Calculations on K2MnCl4Br2 (space group I4/mmm) with PBEsol yield a conduction-band effective mass of 0.66 m_0.